Crystal & Symmetry & Theory & γ_surf [J/m²] \\
\hline
Bi24V2O41(1 1 1) surface & P222, #16 & r2SCAN meta-GGA & 0.53 \\
BaHgGeSe4(1 1 0) surface & Ama2, #40 & r²SCAN+rVV10 & 0.39 \\